Calculated properties

At the GFN1-xTB (tight binding) level, Zr4Se3S5 in Cm (remark: doubtful: it relaxed to a cell whose proportions differ from the given one's by over 8%) shows an average electron effective mass of 1.54 m0.
According to hybrid DFT (HSE06), NaLi2V3O6 in Cm, monoclinic has a cell volume per atom of 8.6 Å³ per atom.
At the mBEEF level, Rb2PdHg2Cl8 in C2/m, monoclinic (applied [010]–[001] shear of +0.75%) shows a strain energy per atom of 0.023 meV atom⁻¹ and a stress in shear of 0.029 GPa.
At the PET-OMAD-S (machine-learned potential) level, MgCu2Cd in Fm-3m, cubic (remark: without LO-TO splitting) shows a top zone-centre optical mode of 250 cm-1.
At the DFT (r2SCAN) level, WNi6Zn in P4/mmm, tetragonal (biaxially strained by +2% in the (001) plane, cell otherwise fixed) (remark: without LO-TO splitting) shows a top zone-centre optical mode of 262 cm-1.
At the r²SCAN-L level, In3Sn2PbSb3 in R3, rhombohedral shows a density of states N(E) averaged over approximately E_F ± 0.4 eV of 0.391 states/eV per atom and an InSnSb–InPbSb mixing energy (P3m1 endmembers as reference) of 3.792 meV atom⁻¹.
At the AM05 level, Pb4S2SeTe in I-4m2, tetragonal (1.5 GPa) shows a cell volume per atom of 27.9 Å³ per atom.
According to PET-OMat-S (machine-learned potential), LaBrI2 in P21/m, monoclinic (remark: without LO-TO splitting) has a top zone-centre optical mode of 127 cm-1.
At the DFT (PBEsol) level, Ba4Hg in I4/m, tetragonal (remark: without LO-TO splitting) shows a top zone-centre optical mode of 86 cm-1.
At the DFT (r2SCAN) level, K4SiGeAs4 in I222, orthorhombic shows a computed VBM–CBM gap of 1.12 eV.
At the hybrid DFT (HSE06) level, BaPdZnIn in R3m shows a cell volume per atom of 27.4 Å³ per atom.
At the DFT (r2SCAN) level, GeSn2SiO8 in Cmm2 shows a cell volume per atom of 10.3 Å³ per atom.
According to DFT (PBEsol), CaMg in Cmmm, orthorhombic has a cell volume per atom of 30.3 Å³ per atom.
According to MACE-MPA-0 (machine-learned potential), Ga6P3SbAs2 in Cm, monoclinic has a cell volume per atom of 23.2 Å³ per atom.
At the MS1 level, TaZnGa2 in P4/mmm, tetragonal shows an E_f of -0.12 eV atom⁻¹.
According to DFT (r2SCAN), NaIn2I3 in Immm, orthorhombic has a direction-averaged optical dielectric constant of 5.466 and a static refractive index n(0) averaged over directions of 2.338.